Pb2Cd2S3Te in R3m | GGA-PBEsol | formation energy: -0.39 eV per atom
MgAuAg in I4mm | MACE-MPA-0 (machine-learned potential) | volume: 18.3 Å³ per atom